DFT results

| crystal | system | method | remark | frozen-atom removal energy (to take neutral O far away with every atom frozen) [eV] |
|---|---|---|---|---|
| reconstructed clean m-ZrO2(001) surface | recoil ejection of O from the surface, primary knock-on atom O, 1.62 Å deeper than the outermost atom, 3 O–Zr bonds to the slab, directed along the normal toward vacuum, 1.07 nm² cell, 0 K | HSE06 on r2SCAN geometries | not checked against measurements | 9.26 |